First-principles data

1. Au2Ga4Zr3 [C2/m]: r²SCAN Fermi-level DOS projected onto Zr 4d orbitals (per eV per Zr atom) 0.91, Fermi-level DOS projected onto Au 5d orbitals (per eV per Au atom) 0.13, Fermi-level DOS projected onto Ga 4s orbitals (per eV per Ga atom) 0.011, Fermi-level DOS projected onto Ga 4p orbitals (per eV per Ga atom) 0.19